We ran DFT-LDA on Sn incorporated on the In sublattice (Sn_In) in chalcopyrite AgInSe₂ (I-42d) (substituted fraction x = 1/8) (remark: doubtful: it includes the strain energy of another functional's geometry) and found that its substitution energy is 0.96 eV. We ran DFT (r2SCAN) on Te substituting for As (next to 4 Ga) in InGaPAs (R3m) (1 in 8) (remark: doubtful) and found that its substitution energy is 0.86 eV. We ran AM05 on In incorporated on the Cd sublattice (In_Cd) in trigonal CdHgSeTe (P3m1) (substituted fraction x = 1/9) (remark: doubtful: it includes the strain energy of another functional's geometry) and found that its substitution energy is 0.23 eV. We ran DFT (PBE) on P incorporated on the C sublattice (P_C) (next to 1 Si and 3 Ti) in rhombohedral TiSiC₂ (R3m) (substituted fraction x = 1/14) (remark: doubtful: it includes the strain energy of another functional's geometry) and found that its substitution energy is 0.80 eV. We ran SevenNet-0 (machine-learned potential) on Ge incorporated on the Si sublattice (Ge_Si) in tetragonal LaRu₂Si₂ (I4/mmm) (substituted fraction x = 1/10) and found that its substitution energy is 0.40 eV. When Te incorporated on the Se sublattice (Te_Se) (next to 3 Hf) in trigonal HfSnSe₄ (P-3m1) (substituted fraction x = 1/16) is calculated with PBE+D3(BJ), the substitution energy is 0.80 eV. When Cu incorporated on the Si sublattice (Cu_Si) (site 3 of 3) in monoclinic Pt₄GeSi₃ (Pm) (substituted fraction x = 1/12) is calculated with DFT (PBE), the substitution energy is 0.29 eV. We ran DFT (PBE) on Hf incorporated on the Ta sublattice (Hf_Ta) in tetragonal B₂TaNbO₈ (I-4m2) (substituted fraction x = 1/4) (remark: doubtful) and found that its substitution energy is 0.24 eV. When Se incorporated on the Te sublattice (Se_Te) in cubic Cd₃HgTe₄ (P-43m) (substituted fraction x = 1/16) is calculated with MACE-MPA-0 (machine-learned potential), the substitution energy is -0.17 eV. When Ce incorporated on the Al sublattice (Ce_Al) (4-fold site) in θ-Al₂O₃ (C2/m) (substituted fraction x = 1/12) is calculated with PET-OMat-S (machine-learned potential), the substitution energy is 1.71 eV. We ran DFT-LDA on a substitutional P atom (P_C) (site 1 of 2) in 2H graphite (C) (substituted fraction x = 1/36) (remark: doubtful: it includes the strain energy of another functional's geometry) and found that its substitution energy is 3.33 eV. When Ge incorporated on the Al sublattice (Ge_Al) in trigonal AgSb₂AlTe₅ (P3m1) (substituted fraction x = 1/4) is calculated with rev-vdW-DF2, the substitution energy is 0.58 eV. When As incorporated on the S sublattice (As_S) in trigonal Sn₂PtSSe₅ (P3m1) (substituted fraction x = 1/4) is calculated with rev-vdW-DF2, the substitution energy is 0.38 eV. We ran DFT (PBEsol) on Au incorporated on the Ir sublattice (Au_Ir) (site 2 of 2) in tetragonal VIr₃ (I4/mmm) (substituted fraction x = 1/24) and found that its substitution energy is 1.11 eV. When C substituting for P in BaMn2P2 (I4/mmm) (1 in 10) is calculated with SevenNet-l3i5 (machine-learned potential), the substitution energy is 1.61 eV. We ran PET-OMat-S (machine-learned potential) on Sb incorporated on the Ge sublattice (Sb_Ge) in trigonal Si₂CGe (P3m1) (substituted fraction x = 1/9) and found that its substitution energy is 1.52 eV. When Sb incorporated on the Nb sublattice (Sb_Nb) in hexagonal NbSiC₂ (P6₃mc) (substituted fraction x = 1/8) is calculated with PET-OMat-S (machine-learned potential), the substitution energy is 2.74 eV. When As incorporated on the Si sublattice (As_Si) in orthorhombic WSiGe (Cmmm) (substituted fraction x = 1/12) is calculated with DFT-LDA, the substitution energy is 0.96 eV. We ran DFT-LDA on As incorporated on the Se sublattice (As_Se) in rhombohedral Pb₄S₂SeTe (R3m) (substituted fraction x = 1/4) (remark: doubtful: it includes the strain energy of another functional's geometry) and found that its substitution energy is 1.54 eV. When Sn incorporated on the Si sublattice (Sn_Si) in fluorite-type CoSi₂ (Fm-3m) (substituted fraction x = 1/16) is calculated with DFT-LDA, the substitution energy is 1.77 eV. When C incorporated on the N sublattice (C_N) in w-BN (substituted fraction x = 1/36) is calculated with r²SCAN+rVV10, the substitution energy is 4.70 eV. We ran r²SCAN+rVV10 on Bi incorporated on the Sn sublattice (Bi_Sn) (next to 1 S and 5 Se) in monoclinic TiSn₂SSe₅ (Cm) (substituted fraction x = 1/6) (remark: doubtful: it includes the strain energy of another functional's geometry) and found that its substitution energy is 0.77 eV. We ran DFT (PBEsol) on Mg incorporated on the Al sublattice (Mg_Al) (site 2 of 5) in monoclinic GaAl₅Sb₆ (Pm) (substituted fraction x = 1/10) and found that its substitution energy is 0.35 eV. When Sb incorporated on the Mo sublattice (Sb_Mo) in hexagonal TaMoS₂Te₂ (P-6m2) (substituted fraction x = 1/4) is calculated with rev-vdW-DF2, the substitution energy is 3.21 eV.